Calculated properties

Ga2InAlSb4 (space group P222, orthorhombic), superlattice, 1/1 stacking by PBEsol -> ΔEf 0.01 eV atom⁻¹
Ba3SrBiSb (space group Pmmm), 2 + 2 superlattice by r2SCAN (remark: doubtful: it includes the strain energy of another functional's geometry) -> ΔEf -1.01 eV atom⁻¹
Re4Nb2TiTa (space group P2/m, monoclinic), superlattice, 1/1 stacking by MACE-MPA-0 (machine-learned potential) -> ΔEf -0.21 eV atom⁻¹
Li2MgAg (space group P4/mmm), 1 + 1 superlattice by r2SCAN -> ΔEf -0.12 eV atom⁻¹
Ti4P2IBr (space group P-6m2, hexagonal), superlattice, 1/1 stacking by revTPSS -> ΔEf -0.80 eV atom⁻¹
Bi2Mg2Ca (space group P-3m1, trigonal) by PET-OMat-S (machine-learned potential) -> ΔEf -0.51 eV atom⁻¹
AlGaInAs3 (space group Pm, monoclinic), superlattice, 1/1 stacking by revPBE (remark: doubtful: it includes the strain energy of another functional's geometry) -> ΔEf -0.34 eV atom⁻¹
TiHfH4 (space group P4/mmm, tetragonal), superlattice, 1/1 stacking by PBE (remark: doubtful: it includes the strain energy of another functional's geometry) -> ΔEf -0.48 eV atom⁻¹